Relaxed structures from a DFT study of Ti on Si's site near the interface of pseudomorphic Si0.75Ge0.25 on Si(001)

They can include metastable forms and reference structures, such as a clean host or a free molecule. Learned potentials proposed many of the starting structures, and made any amorphous part.

A periodic cell (Ge30Si209Ti, charge +2), relaxed in r2SCAN:
240
Lattice="12.174 0 0 0 12.174 0 0 0 32.9198" pbc="T T T"
Si 7.916 0.6 0.693
Si 11.565 1.854 0.698
Si 3.04 3.032 0.715
Si 6.682 4.287 0.695
Ge 10.345 5.476 0.719
Si 1.83 6.685 0.714
Si 5.47 7.925 0.711
Ge 9.122 9.135 0.718
Ge 0.629 10.31 0.697
Si 4.27 11.565 0.72
Ge 0.013 0.027 2.091
Si 3.659 1.217 2.084
Ge 7.31 2.445 2.087
Si 10.969 3.635 2.108
Si 2.408 4.852 2.065
Si 6.107 6.111 2.061
Si 9.751 7.311 2.123
Si 1.231 8.482 2.111
Si 4.857 9.74 2.091
Si 8.474 10.98 2.091
Ge 4.249 5.502 3.441
Si 7.912 6.716 3.442
Si 1.862 0.616 3.47
Si 5.469 1.803 3.464
Si 9.162 3.035 3.478
Si 0.603 4.281 3.462
Si 11.58 7.901 3.479
Si 3.04 9.141 3.469
Si 6.671 10.359 3.464
Ge 10.306 11.574 3.499
Si 6.087 0.01 4.842
Si 3.611 7.325 4.842
Si 7.296 8.526 4.795
Si 10.973 9.718 4.831
Si 2.464 10.981 4.826
Si 9.719 1.25 4.894
Ge 1.208 2.441 4.869
Ge 4.868 3.633 4.876
Ge 8.531 4.884 4.854
Si 0.003 6.084 4.857
Si 7.886 0.65 6.224
Si 1.821 6.693 6.225
Ge 5.479 7.893 6.203
Ge 9.136 9.093 6.206
Ge 0.618 10.379 6.224
Si 4.258 11.625 6.201
Si 11.532 1.837 6.27
Si 3.027 3.059 6.281
Si 6.705 4.262 6.26
Si 10.38 5.475 6.25
Si 12.171 0.041 7.642
Si 3.652 1.238 7.618
Si 7.299 2.451 7.619
Si 10.954 3.663 7.638
Si 2.426 4.888 7.621
Si 6.078 6.064 7.622
Si 9.72 7.26 7.617
Si 1.206 8.511 7.582
Ge 4.88 9.796 7.595
Ge 8.537 10.991 7.617
Si 1.831 0.643 8.989
Si 5.471 1.869 8.977
Si 9.12 3.046 8.995
Si 0.609 4.281 8.997
Si 4.259 5.458 8.983
Si 7.901 6.661 8.971
Ge 11.552 7.929 8.998
Ge 3.006 9.158 8.994
Si 6.707 10.367 8.996
Si 10.376 11.593 9.026
Ge 6.113 0.042 10.367
Si 9.727 1.235 10.371
Si 1.25 2.472 10.358
Si 4.862 3.663 10.38
Si 8.477 4.859 10.355
Si 0.021 6.091 10.379
Ge 3.656 7.283 10.4
Ge 7.308 8.516 10.369
Si 10.948 9.775 10.405
Si 2.376 11 10.369
Ge 11.593 1.821 11.746
Ge 10.316 5.525 11.726
Si 7.942 0.644 11.778
Si 3.042 3.073 11.756
Si 6.677 4.272 11.754
Si 1.805 6.692 11.781
Si 5.493 7.887 11.785
Si 9.13 9.174 11.767
Si 0.604 10.359 11.759
Ge 4.22 11.594 11.753
Si 3.612 1.26 13.139
Si 7.314 2.468 13.121
Si 9.685 7.35 13.129
Si 1.236 8.542 13.115
Si 8.517 10.984 13.138
Ge 10.95 3.691 13.183
Si 2.443 4.893 13.151
Si 6.083 6.084 13.162
Ge 4.878 9.729 13.171
Si 0.005 12.154 13.154
Si 1.828 0.591 14.499
Ge 5.474 1.841 14.52
Si 9.088 3.087 14.529
Si 0.653 4.288 14.53
Si 4.25 5.491 14.536
Si 7.902 6.712 14.521
Ge 11.545 7.967 14.488
Si 3.016 9.127 14.535
Si 6.727 10.367 14.54
Si 10.343 11.566 14.492
Ge 9.697 1.218 15.886
Ge 1.24 2.438 15.908
Si 4.867 3.694 15.921
Si 8.5 4.895 15.9
Si 3.647 7.342 15.927
Si 7.312 8.533 15.892
Si 10.929 9.79 15.905
Si 2.431 10.967 15.889
Si 6.082 12.161 15.913
Ge 12.166 6.129 15.956
Si 0.628 10.276 17.219
Si 7.877 0.597 17.299
Si 11.537 1.866 17.259
Si 3.07 3.074 17.294
Si 6.694 4.277 17.276
Si 10.309 5.462 17.294
Si 1.868 6.684 17.293
Si 5.496 7.926 17.266
Si 9.132 9.123 17.266
Si 4.252 11.562 17.258
Si 12.161 0.036 18.598
Si 3.666 1.22 18.634
Si 7.292 2.439 18.637
Si 6.082 6.096 18.637
Si 9.722 7.302 18.643
Si 4.88 9.75 18.631
Si 8.517 10.938 18.633
Si 10.939 3.653 18.665
Si 2.434 4.898 18.69
Ti 0.741 9.937 19.694
Si 11.611 7.824 19.933
Si 3.064 9.036 19.933
Si 1.839 0.604 19.996
Si 5.481 1.824 20.01
Si 9.118 3.023 20.008
Si 0.601 4.244 20.013
Si 4.282 5.475 20.023
Si 7.908 6.677 20.005
Si 6.703 10.334 20.006
Si 10.342 11.548 20
Si 9.746 1.205 21.375
Si 1.211 2.418 21.378
Si 4.877 3.642 21.377
Si 8.519 4.853 21.371
Si 12.171 6.066 21.385
Si 3.664 7.294 21.384
Si 7.293 8.5 21.358
Si 10.916 9.69 21.391
Si 2.496 10.944 21.386
Si 6.105 12.166 21.353
Si 7.92 0.589 22.733
Si 11.563 1.818 22.737
Si 3.048 3.03 22.727
Si 6.701 4.245 22.738
Si 10.343 5.453 22.734
Si 1.832 6.676 22.728
Si 5.49 7.892 22.744
Si 0.617 10.326 22.731
Si 9.09 9.087 22.76
Si 4.319 11.558 22.757
Si 3.649 1.21 24.094
Si 7.313 2.418 24.093
Si 10.956 3.64 24.104
Si 2.435 4.853 24.093
Si 6.094 6.067 24.102
Si 9.748 7.272 24.105
Si 1.225 8.496 24.093
Si 4.878 9.711 24.104
Si 8.528 10.948 24.099
Si 0 12.168 24.087
Si 1.83 0.592 25.453
Si 5.487 1.808 25.452
Si 9.133 3.026 25.461
Si 0.612 4.25 25.457
Si 4.262 5.462 25.453
Si 7.915 6.678 25.464
Si 11.569 7.902 25.459
Si 3.044 9.121 25.458
Si 6.702 10.332 25.462
Si 10.356 11.546 25.457
Si 9.746 1.204 26.82
Si 1.219 2.423 26.814
Si 4.871 3.637 26.811
Si 8.525 4.852 26.822
Si 0.004 6.075 26.819
Si 3.653 7.29 26.811
Si 7.31 8.506 26.82
Si 10.961 9.726 26.822
Si 2.438 10.946 26.818
Si 6.089 12.162 26.818
Si 7.915 0.597 28.177
Si 11.571 1.818 28.18
Si 3.049 3.032 28.173
Si 6.694 4.246 28.177
Si 10.349 5.466 28.178
Si 1.83 6.689 28.176
Si 5.478 7.9 28.171
Si 9.133 9.123 28.181
Si 0.614 10.34 28.178
Si 4.262 11.556 28.179
Si 3.656 1.212 29.541
Si 7.303 2.423 29.539
Si 10.96 3.645 29.544
Si 2.439 4.862 29.532
Si 6.08 6.074 29.533
Si 9.736 7.292 29.534
Si 1.224 8.516 29.538
Si 4.874 9.726 29.53
Si 8.523 10.951 29.541
Si 0.008 12.167 29.537
Si 1.831 0.604 30.901
Si 5.477 1.822 30.908
Si 9.127 3.035 30.898
Si 0.619 4.259 30.897
Si 4.257 5.474 30.903
Si 7.903 6.691 30.889
Si 11.565 7.904 30.886
Si 3.055 9.121 30.897
Si 6.692 10.344 30.895
Si 10.354 11.569 30.894
Si 8.497 4.863 32.244
Si 7.277 8.511 32.248
Si 10.955 9.732 32.228
Si 2.474 10.956 32.248
Si 9.744 1.216 32.265
Si 1.222 2.434 32.261
Si 4.859 3.65 32.269
Si 0.02 6.093 32.251
Si 3.651 7.3 32.271
Si 6.088 12.167 32.265

A periodic cell (Ge30Si209Ti, charge +2), relaxed in r2SCAN:
240
Lattice="12.174 0 0 0 12.174 0 0 0 32.9198" pbc="T T T"
Si 7.912 0.598 0.692
Si 11.56 1.853 0.696
Si 3.035 3.032 0.714
Si 6.677 4.286 0.694
Ge 10.34 5.474 0.717
Si 1.826 6.684 0.711
Si 5.466 7.925 0.71
Ge 9.117 9.133 0.716
Ge 0.625 10.309 0.694
Si 4.266 11.564 0.719
Ge 0.013 0.026 2.09
Si 3.659 1.217 2.083
Ge 7.31 2.444 2.086
Si 10.968 3.634 2.107
Si 2.406 4.852 2.064
Si 6.105 6.109 2.059
Si 9.75 7.31 2.121
Si 1.23 8.482 2.11
Si 4.857 9.739 2.09
Si 8.473 10.978 2.089
Ge 4.25 5.498 3.44
Si 7.912 6.711 3.439
Si 1.865 0.61 3.469
Si 5.471 1.799 3.463
Si 9.164 3.031 3.478
Si 0.604 4.276 3.461
Si 11.582 7.896 3.476
Si 3.041 9.136 3.467
Si 6.673 10.355 3.463
Ge 10.308 11.569 3.496
Si 6.093 0.006 4.841
Si 3.616 7.321 4.842
Si 7.3 8.521 4.792
Si 10.977 9.713 4.828
Si 2.471 10.976 4.826
Si 9.726 1.246 4.893
Ge 1.215 2.437 4.868
Ge 4.873 3.629 4.877
Ge 8.536 4.881 4.853
Si 0.008 6.08 4.856
Si 7.895 0.644 6.223
Si 10.386 5.468 6.249
Si 1.827 6.686 6.223
Ge 5.486 7.887 6.204
Ge 9.141 9.085 6.201
Ge 0.625 10.37 6.221
Si 4.268 11.617 6.201
Si 11.542 1.828 6.268
Si 3.037 3.051 6.282
Si 6.712 4.256 6.261
Si 0.009 0.031 7.64
Si 3.665 1.228 7.618
Si 7.312 2.445 7.62
Si 10.966 3.655 7.634
Si 2.437 4.881 7.62
Si 6.088 6.059 7.623
Si 9.73 7.254 7.615
Si 1.217 8.504 7.579
Ge 4.894 9.789 7.598
Ge 8.548 10.981 7.612
Si 1.844 0.632 8.987
Si 5.487 1.858 8.977
Si 9.137 3.037 8.994
Si 0.622 4.271 8.995
Si 4.27 5.451 8.984
Si 7.915 6.654 8.972
Ge 11.564 7.92 8.995
Ge 3.017 9.15 8.993
Si 6.724 10.36 9
Si 10.387 11.581 9.02
Ge 6.13 0.032 10.373
Si 9.742 1.22 10.365
Si 1.268 2.461 10.352
Si 4.88 3.653 10.374
Si 8.498 4.851 10.352
Si 0.039 6.084 10.375
Ge 3.671 7.278 10.4
Ge 7.326 8.506 10.374
Si 10.966 9.766 10.403
Si 2.394 10.99 10.37
Ge 11.605 1.807 11.735
Si 3.06 3.06 11.748
Si 6.701 4.26 11.746
Ge 10.34 5.517 11.728
Si 7.964 0.64 11.784
Si 1.82 6.681 11.782
Si 5.51 7.879 11.787
Si 9.155 9.168 11.774
Si 0.619 10.348 11.759
Ge 4.238 11.584 11.758
Si 3.632 1.252 13.137
Si 7.333 2.463 13.125
Si 2.478 4.88 13.135
Si 6.104 6.065 13.144
Si 9.697 7.337 13.137
Si 1.27 8.538 13.118
Si 8.532 10.972 13.145
Si 0.039 12.147 13.149
Ge 10.96 3.669 13.17
Ge 4.895 9.716 13.176
Si 1.848 0.59 14.504
Ge 5.49 1.836 14.52
Si 9.107 3.082 14.536
Si 0.688 4.218 14.491
Si 4.286 5.476 14.522
Si 7.911 6.703 14.518
Ge 11.573 7.958 14.493
Si 6.743 10.365 14.55
Si 10.359 11.611 14.485
Si 3.042 9.113 14.553
Ge 9.722 1.237 15.92
Ge 1.248 2.413 15.931
Si 4.891 3.684 15.918
Si 8.522 4.903 15.902
Ge 0.069 6.034 15.905
Si 3.678 7.293 15.893
Si 7.329 8.52 15.888
Si 10.953 9.832 15.903
Si 2.441 10.957 15.881
Si 6.09 12.158 15.916
Si 7.879 0.598 17.3
Si 11.558 1.85 17.312
Si 3.097 3.052 17.298
Si 6.714 4.272 17.282
Si 10.336 5.469 17.305
Si 5.504 7.911 17.258
Si 9.135 9.143 17.285
Si 0.685 10.394 17.33
Si 4.252 11.566 17.26
Si 1.958 6.762 17.397
Ti 11.997 8.067 17.595
Si 3.66 1.21 18.643
Si 7.301 2.439 18.648
Si 6.093 6.093 18.637
Si 4.832 9.723 18.603
Si 12.154 0.02 18.654
Si 10.956 3.661 18.678
Si 2.454 4.858 18.662
Si 9.714 7.303 18.695
Si 8.501 10.954 18.657
Si 1.819 0.623 19.999
Si 5.476 1.823 20.008
Si 9.12 3.038 20.017
Si 0.617 4.268 20.021
Si 4.279 5.465 20.018
Si 3.061 9.125 20.016
Si 6.662 10.335 20.008
Si 10.333 11.561 20.017
Si 7.882 6.685 20.055
Si 11.655 7.947 20.065
Si 2.378 10.941 21.335
Si 9.726 1.212 21.376
Si 1.207 2.435 21.376
Si 4.868 3.64 21.379
Si 8.523 4.854 21.39
Si 12.161 6.077 21.387
Si 3.61 7.284 21.352
Si 7.283 8.532 21.382
Si 10.926 9.741 21.385
Si 6.07 12.167 21.363
Si 7.898 0.598 22.733
Si 11.553 1.822 22.734
Si 3.033 3.041 22.733
Si 6.685 4.253 22.741
Si 1.809 6.69 22.749
Si 5.454 7.915 22.73
Si 0.586 10.342 22.743
Si 4.242 11.544 22.711
Si 10.339 5.471 22.751
Si 9.11 9.13 22.752
Si 12.157 0 24.099
Si 3.627 1.203 24.08
Si 7.293 2.423 24.096
Si 10.945 3.642 24.103
Si 2.423 4.86 24.101
Si 6.064 6.081 24.09
Si 9.725 7.3 24.101
Si 1.202 8.52 24.1
Si 4.844 9.735 24.089
Si 8.501 10.957 24.104
Si 5.46 1.81 25.443
Si 1.811 0.605 25.456
Si 9.117 3.033 25.459
Si 0.596 4.256 25.46
Si 4.245 5.473 25.458
Si 7.895 6.693 25.454
Si 11.551 7.91 25.462
Si 3.027 9.128 25.459
Si 6.677 10.344 25.457
Si 10.334 11.563 25.461
Si 9.726 1.213 26.823
Si 1.207 2.433 26.818
Si 4.854 3.64 26.807
Si 8.503 4.861 26.813
Si 12.161 6.084 26.82
Si 3.64 7.302 26.815
Si 7.29 8.517 26.814
Si 10.944 9.737 26.82
Si 2.423 10.956 26.817
Si 6.067 12.169 26.816
Si 7.897 0.603 28.176
Si 11.557 1.825 28.18
Si 3.035 3.04 28.176
Si 6.678 4.248 28.172
Si 10.331 5.472 28.173
Si 1.816 6.695 28.176
Si 5.466 7.906 28.173
Si 9.118 9.129 28.177
Si 0.6 10.346 28.176
Si 4.246 11.563 28.181
Si 12.17 -0.001 29.536
Si 3.643 1.219 29.541
Si 7.289 2.428 29.538
Si 10.946 3.651 29.542
Si 2.429 4.87 29.534
Si 6.068 6.078 29.531
Si 9.723 7.298 29.531
Si 1.212 8.523 29.536
Si 4.864 9.733 29.531
Si 8.51 10.956 29.538
Si 1.821 0.608 30.901
Si 5.467 1.824 30.908
Si 9.117 3.037 30.896
Si 0.607 4.263 30.895
Si 4.249 5.477 30.903
Si 7.894 6.691 30.887
Si 11.555 7.906 30.883
Si 3.046 9.123 30.895
Si 6.684 10.347 30.895
Si 10.344 11.571 30.89
Si 8.49 4.865 32.242
Si 0.013 6.096 32.25
Si 7.27 8.512 32.246
Si 10.948 9.734 32.226
Si 2.468 10.96 32.246
Si 9.737 1.217 32.263
Si 1.214 2.438 32.259
Si 4.852 3.653 32.269
Si 3.645 7.303 32.271
Si 6.082 12.17 32.264

A periodic cell (Ge30Si209Ti, charge +2), relaxed in r2SCAN:
240
Lattice="12.174 0 0 0 12.174 0 0 0 32.9198" pbc="T T T"
Si 7.918 0.601 0.692
Si 11.567 1.855 0.697
Si 3.041 3.034 0.714
Si 6.683 4.288 0.694
Ge 10.346 5.476 0.719
Si 1.832 6.686 0.712
Si 5.473 7.928 0.709
Ge 9.124 9.137 0.718
Ge 0.632 10.311 0.694
Si 4.272 11.567 0.718
Ge 0.013 0.026 2.09
Si 3.659 1.216 2.083
Ge 7.31 2.444 2.086
Si 10.968 3.633 2.108
Si 2.407 4.851 2.064
Si 6.106 6.109 2.058
Si 9.751 7.309 2.122
Si 1.23 8.481 2.11
Si 4.858 9.739 2.089
Si 8.474 10.979 2.091
Ge 4.248 5.497 3.439
Si 7.91 6.71 3.439
Si 1.862 0.61 3.468
Si 5.469 1.798 3.463
Si 9.161 3.03 3.478
Si 0.602 4.276 3.461
Si 11.58 7.895 3.477
Si 3.04 9.136 3.466
Si 6.67 10.353 3.462
Ge 10.307 11.569 3.498
Si 6.086 0.002 4.84
Si 3.608 7.318 4.84
Si 7.292 8.515 4.791
Si 10.97 9.71 4.829
Si 2.463 10.973 4.824
Si 9.717 1.243 4.893
Ge 1.206 2.434 4.868
Ge 4.865 3.626 4.875
Ge 8.528 4.877 4.854
Si -0.001 6.077 4.856
Si 7.884 0.639 6.222
Si 10.376 5.465 6.25
Si 1.818 6.682 6.222
Ge 5.475 7.881 6.202
Ge 9.131 9.079 6.201
Ge 0.616 10.367 6.22
Si 4.257 11.614 6.199
Si 11.53 1.826 6.269
Si 3.025 3.049 6.28
Si 6.701 4.251 6.261
Si 12.166 0.025 7.638
Si 3.648 1.223 7.615
Si 7.295 2.436 7.619
Si 10.95 3.65 7.636
Si 2.42 4.875 7.62
Si 6.072 6.051 7.622
Si 9.713 7.247 7.617
Si 1.201 8.497 7.579
Ge 4.877 9.782 7.593
Ge 8.532 10.972 7.61
Si 1.826 0.627 8.983
Si 5.465 1.851 8.976
Si 9.117 3.029 8.992
Si 0.604 4.266 8.997
Si 4.252 5.442 8.983
Si 7.893 6.646 8.973
Ge 11.547 7.913 8.995
Ge 3 9.142 8.989
Si 6.702 10.351 8.995
Si 10.368 11.571 9.017
Ge 6.107 0.021 10.369
Si 9.719 1.208 10.358
Si 1.241 2.449 10.351
Si 4.856 3.642 10.376
Si 8.475 4.841 10.352
Si 0.012 6.075 10.38
Ge 3.647 7.267 10.397
Ge 7.303 8.503 10.373
Si 10.943 9.755 10.403
Si 2.366 10.98 10.364
Ge 11.576 1.798 11.731
Si 3.033 3.05 11.748
Si 6.674 4.248 11.748
Ge 10.306 5.507 11.73
Si 7.937 0.628 11.776
Si 1.8 6.674 11.782
Si 5.481 7.867 11.785
Si 9.127 9.156 11.771
Si 0.598 10.338 11.759
Ge 4.205 11.575 11.752
Si 3.607 1.235 13.139
Si 7.312 2.447 13.122
Si 2.42 4.857 13.135
Si 6.09 6.064 13.149
Si 9.684 7.334 13.135
Si 1.213 8.517 13.121
Si 8.519 10.971 13.135
Si 12.153 12.126 13.144
Ge 10.937 3.652 13.164
Ge 4.877 9.713 13.176
Si 1.784 0.617 14.484
Ge 5.464 1.824 14.52
Si 9.081 3.069 14.531
Si 0.627 4.248 14.508
Si 4.258 5.425 14.494
Si 7.893 6.697 14.525
Ge 11.534 7.941 14.509
Si 3.001 9.101 14.543
Si 6.724 10.361 14.536
Si 10.329 11.56 14.507
Ge 9.7 1.219 15.904
Ge 1.209 2.426 15.929
Si 4.868 3.665 15.93
Si 8.505 4.885 15.899
Ge 0.012 6.065 15.91
Si 3.648 7.236 15.883
Si 7.3 8.531 15.885
Si 10.929 9.777 15.903
Si 2.385 10.986 15.873
Si 6.077 12.143 15.912
Si 7.863 0.601 17.304
Si 11.535 1.831 17.31
Si 3.072 3.033 17.296
Si 6.697 4.273 17.274
Si 10.326 5.453 17.279
Si 5.481 7.911 17.267
Si 9.112 9.145 17.267
Si 0.525 10.316 17.341
Si 4.241 11.557 17.275
Si 1.779 6.68 17.381
Ti 2.648 8.999 17.572
Si 12.166 0.01 18.65
Si 7.293 2.445 18.646
Si 6.094 6.091 18.644
Si 9.762 7.315 18.599
Si 8.507 10.955 18.644
Si 3.651 1.206 18.658
Si 10.946 3.656 18.66
Si 2.461 4.847 18.66
Si 4.902 9.744 18.687
Si 1.821 0.605 20.014
Si 5.48 1.828 20.013
Si 9.124 3.041 20.01
Si 0.618 4.245 20.003
Si 4.277 5.48 20.023
Si 7.931 6.705 20.008
Si 10.335 11.578 20.005
Si 11.487 7.887 20.068
Si 2.952 9.095 20.051
Si 6.722 10.361 20.06
Si 6.082 0.018 21.391
Si 9.739 1.224 21.376
Si 1.227 2.432 21.377
Si 4.88 3.653 21.377
Si 8.533 4.874 21.362
Si 0.059 6.087 21.355
Si 3.677 7.305 21.381
Si 7.316 8.51 21.382
Si 10.995 9.769 21.357
Si 2.451 10.965 21.378
Si 7.924 0.611 22.74
Si 11.573 1.828 22.732
Si 3.052 3.048 22.736
Si 6.707 4.264 22.735
Si 10.355 5.495 22.719
Si 9.146 9.126 22.732
Si 0.63 10.357 22.747
Si 1.851 6.705 22.75
Si 5.491 7.912 22.752
Si 4.266 11.572 22.75
Si 0.009 0.01 24.101
Si 3.66 1.228 24.102
Si 7.317 2.44 24.096
Si 10.978 3.662 24.085
Si 2.449 4.87 24.1
Si 6.104 6.085 24.101
Si 9.761 7.308 24.093
Si 1.229 8.528 24.103
Si 4.882 9.744 24.1
Si 8.541 10.962 24.094
Si 9.144 3.054 25.448
Si 1.836 0.617 25.46
Si 5.49 1.832 25.457
Si 0.62 4.269 25.458
Si 4.273 5.481 25.46
Si 7.928 6.696 25.458
Si 11.578 7.919 25.463
Si 3.056 9.137 25.461
Si 6.711 10.346 25.455
Si 10.362 11.57 25.461
Si 6.099 0.004 26.814
Si 9.753 1.226 26.816
Si 1.226 2.442 26.819
Si 4.881 3.655 26.817
Si 8.534 4.87 26.818
Si 0.008 6.09 26.821
Si 3.662 7.308 26.815
Si 7.319 8.523 26.816
Si 10.966 9.743 26.822
Si 2.445 10.964 26.818
Si 7.922 0.615 28.173
Si 11.576 1.834 28.181
Si 3.054 3.049 28.177
Si 6.703 4.262 28.178
Si 10.355 5.478 28.18
Si 1.836 6.702 28.177
Si 5.489 7.913 28.171
Si 9.14 9.135 28.18
Si 0.62 10.353 28.177
Si 4.271 11.569 28.176
Si 0.012 0.004 29.535
Si 3.661 1.223 29.538
Si 7.307 2.435 29.539
Si 10.963 3.656 29.547
Si 2.444 4.875 29.535
Si 6.088 6.087 29.535
Si 9.741 7.303 29.535
Si 1.228 8.527 29.537
Si 4.881 9.739 29.529
Si 8.529 10.964 29.537
Si 1.835 0.612 30.898
Si 5.481 1.83 30.906
Si 9.131 3.042 30.9
Si 0.622 4.267 30.898
Si 4.263 5.482 30.904
Si 7.909 6.699 30.891
Si 11.57 7.91 30.885
Si 3.061 9.128 30.894
Si 6.699 10.354 30.893
Si 10.358 11.576 30.892
Si 8.499 4.868 32.245
Si 7.281 8.519 32.247
Si 10.957 9.737 32.227
Si 2.477 10.962 32.245
Si 6.09 -0.001 32.263
Si 9.746 1.22 32.265
Si 1.224 2.438 32.26
Si 4.861 3.655 32.268
Si 0.022 6.099 32.252
Si 3.654 7.306 32.271
